ScAlO₃ (scandium orthoaluminate) in Cm, -1.2% [001] uniaxial strain by PBEsol -> electron effective mass m* 0.70 m_e
LiV2O4 in Fd-3m, -1.5% biaxial strain in the (001) plane by PBEsol -> magnetization M 0.38 μB/atom